## PbSnGe<sub>3</sub>Si<sub>3</sub> (space group Pm), biaxially strained by -2% in the (001) plane
PBEsol+SOC results
calculated band gap: 0.00 eV

## Zn<sub>3</sub>HgSTe<sub>3</sub> (space group R3m)
r2SCAN+SOC results
calculated band gap: 0.00 eV